r²SCAN+D3(BJ) predicts that a sheet of GaAl2Te3 (C2/m) (1 layer) has a theoretical minimum direct band gap of 2.016 eV.
SG4 gives Mg2AuGaSe4 (magnesium gold gallium selenide) (I-42m) a theoretical minimum direct band gap of 0.821 eV.
HISS gives the (10-10) surface of UBi2O6 (P-3m1) (10.0 Å film) a theoretical minimum direct band gap of 3.664 eV.
HSE06 gives a two-dimensional (2D) nanosheet of molybdenum(VI) nitride trichloride (MoNCl3) (P-1) (2-layer stack) a theoretical minimum direct band gap of 2.771 eV.